Computed values

CuInGeSe4 in I-4, tetragonal; r2SCAN+rVV10; shear modulus: 20 GPa; Young's modulus: 52 GPa
Fe2Co3Al in Cmmm; DFT-r2SCAN; energy of the cheapest swap of two unlike atoms: -0.14 eV
Cr4Al(110) surface in I4/m, tetragonal; DFT-r2SCAN; surface energy: 2.5 J/m2
NaPaO3(100) surface in Pm-3m, cubic; r2SCAN+rVV10; ionization energy: 4.1 eV